DFT results

formula	space group	case	method	density of states within about 0.2 eV of the Fermi energy [states/eV per atom]	average electron speed at the Fermi level [10⁵ m/s]
LaIr	P63/mmc	-	WC	0.371	4.816
La2CuSi	Pmmm	cell parameters taken from La2AgSi	hybrid DFT (HSE06)	0.552	4.207